a-Ga-Zn-O (cation ratio Ga:Zn = 1:2), O atom (bonded to 1 Ga and 3 Zn; 3.28 Å from the defect) at an O vacancy (charge +2; the missing O was bonded to 1 Ga and 3 Zn; nearest metals Ga at 2.1 Å, Zn at 2.4 Å, Zn at 2.4 Å, Zn at 2.6 Å and Zn at 3.3 Å) by r²SCAN (remark: such values missed their lab check; a learned potential made the glass; includes a lasting rearrangement of the glass) -> nuclear quadrupole coupling constant C_Q of ¹⁷O -2.28 MHz, electric-field-gradient (EFG) asymmetry η 0.14